{"compound": "Ba3Fe2O6", "space_group": "Cmce", "system": "double counting: fixed, bands: pbesol, kelvin: 600", "method": "PBEsol+DMFT at 600 K with a fixed double counting, paramagnetic", "paramagnetic DMFT band gap [eV]": 0.97, "largest persistent on-site moment along one axis in the paramagnetic DMFT solution [μ_B]": 3.98, "largest single-axis instantaneous local moment from dynamical mean-field theory [μ_B]": 4.05}